Computed values

We ran DD-RSH-CAM on a substitutional Gd impurity at the Zr site (Gd$_{\mathrm{Zr}}$) in PbZrO$_3$ (No. 55) (remark: this charge state isn't settled) and found that its distance from the Gd atom to its nearest neighbour, O (charge +1) is 2.22 Å, its displacement of the Gd atom from the lattice site (charge +1) is 0.08 Å, its distance from the Gd atom to its nearest neighbour, O (charge -1) is 2.18 Å and its displacement of the Gd atom from the lattice site (charge -1) is 0.06 Å. We ran DD-RSH-CAM on a substitutional Gd impurity at the Ti site (Gd$_{\mathrm{Ti}}$) in anatase TiO$_2$ (remark: this charge state isn't settled) and found that its distance from the Gd atom to its nearest neighbour, O (charge 0) is 2.16 Å, its displacement of the Gd atom from the lattice site (charge 0) is 0.06 Å, its distance from the Gd atom to its nearest neighbour, O (charge -1) is 2.16 Å and its displacement of the Gd atom from the lattice site (charge -1) is 0.00 Å.